Computed values

orthorhombic Sc2Ni2Sn3 (space group #63) | r2SCAN meta-GGA | Drude plasma frequency: 2.88 eV | Fermi-surface rms average of v_F: 3.44 ×10⁵ m/s | ρ_0λ product: 22.0 ×10⁻¹⁶ Ω m² | lowest plasma frequency ω_p: 2.65 eV | maximum plasma frequency: 3.20 eV | resistivity × MFP along the best axis: 18.7 ×10⁻¹⁶ Ω m²
hexagonal Y2Rh12Ge7 (space group #174) | r2SCAN meta-GGA | Drude plasma frequency: 2.08 eV | Fermi-surface rms average of v_F: 2.82 ×10⁵ m/s | ρ_0λ product: 35.2 ×10⁻¹⁶ Ω m² | lowest plasma frequency ω_p: 1.51 eV | maximum plasma frequency: 2.90 eV | resistivity × MFP along the best axis: 19.8 ×10⁻¹⁶ Ω m²
monoclinic La3Ge2Si2 (space group #12) | r2SCAN meta-GGA | Drude plasma frequency: 2.99 eV | Fermi-surface rms average of v_F: 5.06 ×10⁵ m/s | ρ_0λ product: 30.2 ×10⁻¹⁶ Ω m² | lowest plasma frequency ω_p: 2.38 eV | maximum plasma frequency: 3.49 eV | resistivity × MFP along the best axis: 26.8 ×10⁻¹⁶ Ω m²
monoclinic Zr5Fe2 (space group #15) | r2SCAN meta-GGA | Drude plasma frequency: 1.82 eV | Fermi-surface rms average of v_F: 1.56 ×10⁵ m/s | ρ_0λ product: 25.0 ×10⁻¹⁶ Ω m² | lowest plasma frequency ω_p: 1.43 eV | maximum plasma frequency: 2.10 eV | resistivity × MFP along the best axis: 19.7 ×10⁻¹⁶ Ω m²
tetragonal BaScBi (space group #139) | r2SCAN+rVV10 | Drude plasma frequency: 1.68 eV | Fermi-surface rms average of v_F: 2.46 ×10⁵ m/s | ρ_0λ product: 46.8 ×10⁻¹⁶ Ω m² | lowest plasma frequency ω_p: 0.69 eV | maximum plasma frequency: 2.00 eV | resistivity × MFP along the best axis: 33.8 ×10⁻¹⁶ Ω m²
triclinic BaCo2SbF8 (space group #2) | r2SCAN+U | Drude plasma frequency: 0.49 eV | Fermi-surface rms average of v_F: 0.42 ×10⁵ m/s | ρ_0λ product: 91.3 ×10⁻¹⁶ Ω m² | lowest plasma frequency ω_p: 0.12 eV | maximum plasma frequency: 0.75 eV | resistivity × MFP along the best axis: 40.1 ×10⁻¹⁶ Ω m²
TaRhP (space group P-62m) | r2SCAN meta-GGA | Drude plasma frequency: 2.23 eV | Fermi-surface rms average of v_F: 2.73 ×10⁵ m/s | ρ_0λ product: 30.5 ×10⁻¹⁶ Ω m² | lowest plasma frequency ω_p: 1.98 eV | maximum plasma frequency: 2.65 eV | resistivity × MFP along the best axis: 23.1 ×10⁻¹⁶ Ω m²
tetragonal La5Au3Al17 (space group #107) | r2SCAN meta-GGA | Drude plasma frequency: 2.08 eV | Fermi-surface rms average of v_F: 3.56 ×10⁵ m/s | ρ_0λ product: 46.3 ×10⁻¹⁶ Ω m² | lowest plasma frequency ω_p: 1.67 eV | maximum plasma frequency: 2.26 eV | resistivity × MFP along the best axis: 40.3 ×10⁻¹⁶ Ω m²
SmPdAl (space group Pnma) | r2SCAN meta-GGA | Drude plasma frequency: 3.14 eV | Fermi-surface rms average of v_F: 4.08 ×10⁵ m/s | ρ_0λ product: 22.3 ×10⁻¹⁶ Ω m² | lowest plasma frequency ω_p: 2.59 eV | maximum plasma frequency: 3.56 eV | resistivity × MFP along the best axis: 19.3 ×10⁻¹⁶ Ω m²
Cu3Au-type Pt3Zn | r2SCAN meta-GGA | Drude plasma frequency: 6.54 eV | Fermi-surface rms average of v_F: 5.10 ×10⁵ m/s | ρ_0λ product: 6.74 ×10⁻¹⁶ Ω m²
tetragonal LaOs2Si2 (space group #139) | r2SCAN meta-GGA | Drude plasma frequency: 4.23 eV | Fermi-surface rms average of v_F: 5.49 ×10⁵ m/s | ρ_0λ product: 16.2 ×10⁻¹⁶ Ω m² | lowest plasma frequency ω_p: 3.42 eV | maximum plasma frequency: 5.49 eV | resistivity × MFP along the best axis: 9.98 ×10⁻¹⁶ Ω m²
orthorhombic AuSbSe (space group #31) | r2SCAN+rVV10 | Drude plasma frequency: 2.82 eV | Fermi-surface rms average of v_F: 6.44 ×10⁵ m/s | ρ_0λ product: 41.3 ×10⁻¹⁶ Ω m² | lowest plasma frequency ω_p: 2.36 eV | maximum plasma frequency: 3.09 eV | resistivity × MFP along the best axis: 37.4 ×10⁻¹⁶ Ω m²